DFT results

inverse perovskite PbBa3O by PBEsol, harmonic → softest optical mode frequency at q = 0 in GGA-PBEsol (negative if unstable) 42 cm^-1, highest Γ-point phonon frequency without LO-TO splitting (PBEsol) 156 cm^-1, lowest cell-doubling zone-boundary phonon frequency from PBEsol (imaginary frequencies given as negative) -13 cm^-1, most negative phonon frequency (PBEsol, 0 if no imaginary modes) -13 cm^-1, ω_max (PBEsol phonons) 284 cm^-1